Calculated properties

With r2SCAN molecular dynamics, we obtain for a knocked-on tellurium atom in Sb$_{2}$Te$_{3}$ (tetradymite, 3 × Sb coordination, 140-atom box at 0 K, r2SCAN+rVV10 equilibrium lattice, recoil about 3° off [11$\bar{2}$0] and 42° off a bond, impact parameter 0.2 Å to the Te atom 4.3 Å downstream, one 8.29 eV trajectory) a number of surviving Sb vacancies of 0.00, a number of surviving Te vacancies of 0.00, a number of displaced atoms remaining (interstitial, off-site or antisite) of 1, a number of replacement atoms (excluding antisites) of 0.00 and a final PKA displacement of 1.4 Å. With PBEsol on HSE06 geometries, we obtain for a phosphorus-on-indium antisite paired with a magnesium dopant on an indium site in cubic InP (No. 216) (charge 0, spin 1/2, about C1 symmetry, nucleus: Mg with 4 P at 2.50 to 2.64 Å, part of the defect, 4.78 Å from the atom with the most spin) (remark: the isotropic part lacks core polarization) a ²⁵Mg isotropic hyperfine coupling constant of 0.27 MHz and an anisotropic ²⁵Mg hyperfine coupling constant b (A∥ = a + 2b) of -0.02 MHz. Calculations on the reaction SiHCl3* → SiHCl2* + Cl* on Ni-terminated δ-Ni2Si(100) (axes b < a < c) precovered with 13.4 Si per nm² (1.05 nm² cell) with harmonic transition-state theory on rev-vdW-DF2 (remark: this method missed its lab check on clean surfaces' barriers) yield a log10(k$_{1}$/s⁻¹), forward step, T = 200 °C of 7.0, a log10(k$_{1}$/s⁻¹), forward step, T = 300 °C of 7.9, a log10(k$_{1}$/s⁻¹), forward step, T = 400 °C of 8.6 and a log10 of the reaction probability per incident gas molecule at 300 °C of -4.2. With r²SCAN, we obtain for the N_2O≡Si• dangling bond with added Cl, near the Si$_{2}$N$_{2}$O/Si(001) interface (3.4 Å into the a-Si$_{2}$N$_{2}$O from interface 2) (remark: one site in one model; shallow levels aren't counted; a lower structure may be missing) a charge state of lowest formation energy over the whole Si band gap of 0.00 e. With HSE06//r2SCAN+rVV10, we obtain for the reaction HF(g) → HF(surface, split or whole) on initially bare α-MoO3(010), after adsorbing 5.4 HF per nm² (1.29 nm² cell) (remark: not checked against measurements; a rebuilt layer, which a real surface needn't reach; the slab may be too thin) an average ΔE of reaction over the coverage range from zero to the present coverage of -0.41 eV and an avg. reaction energy, initial coverage 3.1 nm⁻², final coverage as stated of -0.58 eV. Calculations on solid Pd(C12H28NP2Te2)2 (C12H28NP2Te2 has SMILES CC(C)P(=[Te])(N=P([Te-])(C(C)C)C(C)C)C(C)C) (molecular crystal in the P$\bar{1}$ structure, primitive cell of 1 formula unit) with rev-vdW-DF2 (remark: this method missed its lab check on differences between like compounds; this functional's sublimation energies depend on the pseudopotentials) yield a molar sublimation enthalpy Δ_subH_m(298 K) of 226.3 kJ/mol. With r2SCAN+rVV10, we obtain for the reaction 1/2 N2(g) → N(surface) on Nb(110) slab, initially bare, with N surface coverage of 19.6 atoms per square nanometre (0.92 nm² slab cell) (remark: this method missed its lab check) an average ΔE of reaction over the coverage range from zero to the present coverage of -2.69 eV and an avg. reaction energy, initial coverage 13.0 nm⁻², final coverage as stated of -2.32 eV. With G0W0 from r2SCAN + r2SCAN+rVV10 relaxation energies, we obtain for a silicon dopant on a sulfur site in Ge$_{4}$SeS$_{3}$ (No. 2) (ordered alloy, Wyckoff position 2i, coordinated by 3 Ge at an average distance of 2.44 Å) (remark: a charge may not be stable; not converged with the cell's size; not checked against measurements) a (+4/+2) charge transition level above the VBM of 0.08 eV. With r2SCAN + Landauer transport, we obtain for Si impurity at the Σ19 (331)/[1$\bar{1}$0] symmetric tilt boundary of fcc Cu (on Cu sites, solute coverage 3.59 atoms/nm²) (remark: this method missed its lab check on pure metals' clean boundaries; may not be converged) a change in specific resistance relative to the clean grain boundary of 0.109 fΩ m², an AR of 0.364 fΩ m², a R̄ of 29.6 % and a Landauer conductance per unit cross-sectional area of 0.8141 ×10¹⁵ S/m². Calculations on randomly placed P atoms on Al sites in NiAl (Pm-3m) (11.8 per 100 lattice sites, or 24% of the Al sites) with r2SCAN on PBEsol geometries (remark: many defects may have changed form on relaxing; not fully relaxed) yield an estimated relative weight of Ni states in the Fermi-level PDOS of 86 %, an estimated relative weight of Al states in the Fermi-level PDOS of 7 % and an estimated relative weight of P states in the Fermi-level PDOS of 6 %. With HSE06 + one-dimensional multiphonon theory, we obtain for cadmium on a lattice site in c-Si (total magnetization (μB): 2 for q = 0, 1 for q = -1) (remark: the spin is unsure; the carrier changes its orbital on the way; from an extrapolated curve; other routes probably dominate; such values missed their lab check badly, and real capture can be far faster) a direct multiphonon hole capture cross-section at room temperature, charge state -1 of 5.2e-18 cm², a direct multiphonon hole capture cross-section at 150 K, charge state -1 of 2.4e-19 cm², a direct multiphonon hole capture cross-section at 450 K, charge state -1 of 4e-17 cm², a hole trapping coefficient at room temperature via direct multiphonon emission, trap charge state -1 prior to capture of 8.1e-11 cm³/s and a thermal activation energy of σ$_{p}$ near 300 K, hole capture by the defect in charge state -1 of 0.13 eV. Calculations on SiFI adsorbed on Ti$_{5}$Si$_{3}$(0001) exposing both Si and Ti atoms with RPBE//rev-vdW-DF2 (remark: the same calculation in rev-vdW-DF2 missed its lab check; the program warned about an electronic state) yield a ΔE$_{form}$ (ref. HF(g), SiH$_{4}$(g), HI(g), H$_{2}$(g)) of -2.81 eV. With r2SCAN+rVV10, we obtain for F$_{2}$ on pristine hexagonal wurtzite ZnO(10$\bar{1}$0) (coverage 0.75 per nm², reacted: split into 2 × F (on Zn), 1 F-F bond opened) (remark: not checked against measurements; the gap nearly closes, so it's sensitive to the cell and method) a reactive adsorption energy relative to the gas-phase molecule (negative = exothermic) of -3.85 eV. Calculations on an excess La atom in non-crystalline Na$_{2}$Si$_{2}$O$_{5}$ (charge q = +3, E$_{F}$ − E$_{VBM}$ = E$_{g}$/2, mean of the per-cell minimum-energy sites) with r2SCAN+rVV10 on r2SCAN geometries (remark: not checked against measurements; a learned potential made the glass) yield a solution energy with bulk lanthanum as the reference state of -4.75 eV and a solution energy referenced to the isolated La atom of -8.96 eV. Calculations on the product complex of the gas-phase ligand exchange WH(CH3)5 + AlH3 → WH2(CH3)4 + AlH2(CH3) (singlet) with ωB97M-V//ωB97X-D3(BJ) (remark: not checked against measurements) yield a relative enthalpy at 298 K (vs. separated reactants) of -208.2 kJ/mol. Calculations on a nitrogen dopant on an oxygen site paired with a nitrogen dopant on an oxygen site in rocksalt MgO (charge -1, spin 1/2, about D2h symmetry, nucleus: Mg with 2 N at 2.09 to 2.10 Å and 4 O at 2.11 to 2.16 Å, 2.09 Å from the atom with the most spin, mean of 2 alike) with PBEsol on HSE06 geometries yield an e²qQ/h for ²⁵Mg of 6.74 MHz and a net spin within the atom's Voronoi cell of 0.006 electrons.